DFT results

Compound  Space group  Method  Result
Ag-Au-Zn compound Ag₄AuZn₄  I4/mmm, No. 139  r2SCAN  imaginary part of the interband dielectric function at 0.5 eV 73; imaginary part of the interband dielectric function at 0.75 eV 38; imaginary part of the interband dielectric function at 1 eV 18; imaginary part of the interband dielectric function at 1.25 eV 10; imaginary part of the interband dielectric function at 1.5 eV 7.4; imaginary part of the interband dielectric function at 2 eV 12
NaCa2PuO6  P21/c  r2SCAN+U  site-projected magnetic moment of Pu 1.23 μB
Ta4BS5  C2/m  r2SCAN  shear modulus of elasticity 65.5 GPa; E 159 GPa; Poisson ratio (ν) 0.22; ρ 8.46 g/cm^3; bulk modulus −V(∂P/∂V) 90.4 GPa; Ranganathan–Ostoja-Starzewski anisotropy index 0.54
La-Au-In compound La₁₁Au₄In₉  Cmmm, No. 65  r2SCAN  per-atom electron population of the occupied La(5d) states 2.2; centroid of the occupied La 5d PDOS (EF = 0) -2.08 eV; per-atom electron population of the occupied La(4f) states 0.2; centroid of the occupied La 4f PDOS (EF = 0) -1.45 eV; per-atom electron population of the occupied Au(5d) states 9.5; centroid of the occupied Au 5d PDOS (EF = 0) -5.23 eV
C₁₈H₂₀N₂NiO₄  P-1, No. 2  r2SCAN+rVV10  energy above the convex hull 212 meV atom⁻¹; energy of cohesion 4.88 eV/atom; ρ 1.66 g/cm^3
PbGaO2Cl  P21/m  r2SCAN+rVV10  main component Vzz of the EFG tensor at Pb 27.1 ×10²¹ V/m²; Pb-site field-gradient asymmetry parameter 0.59; main component Vzz of the EFG tensor at Ga -9.08 ×10²¹ V/m²; Ga-site field-gradient asymmetry parameter 0.51; Ga quadrupolar coupling constant CQ (absolute value) 37.6 MHz; highest-frequency Ga NQR line 19.6 MHz
Mg-Ir compound MgIr₈  I4/mmm, No. 139  r2SCAN  average Bader charge of Mg 1.64 e; average Bader charge of Ir -0.21 e
bismuth indium tungsten oxide (BiIn₂WO₈)  Cmmm, No. 65  r2SCAN  density of states at the Fermi level with spin-orbit coupling 0.12 per eV per atom